Computed values

We ran DFT-PBEsol on InHg2CsTe4 (I222) and found that its formation energy per atom is -0.40 eV per atom.

We ran LAK on WBi6O12 (R-3) (remark: doubtful: it includes the strain energy of another functional's geometry) and found that its formation energy per atom is -1.64 eV per atom.

When Al3Fe2Ru (P4/mmm) is calculated with DFT-PBEsol, the formation energy per atom is -0.45 eV per atom.

When Au2SrB2 (Fddd) is calculated with PET-OMat-S (machine-learned potential) (remark: doubtful: it relaxed to a cell whose proportions differ from the given one's by over 8%), the formation energy per atom is 0.07 eV per atom.

When Sn4CuPd (P4/mmm) is calculated with PET-OMAD-S (machine-learned potential), the formation energy per atom is -0.23 eV per atom.

When Sn2AgAuNi (P3m1) is calculated with RPA@r2SCAN (remark: doubtful: it includes the strain energy of another functional's geometry), the formation energy per atom is 0.00 eV per atom.

We ran DFT-PBEsol on FeLiF6 (R-3) and found that its formation energy per atom is -2.03 eV per atom.

We ran DFT-r2SCAN on Pt3RhSr2Si4 (P-4m2) and found that its formation energy per atom is -0.98 eV per atom.